DFT results

Compound & Symmetry & Case & Method & Total spin moment per cell [μB] & Highest spin moment of any atom [μB] \\
\hline
HfTiO4 & P21212 & Nb substituting for Ti, 1 in 4 & mBJ & 1 & 0.549 \\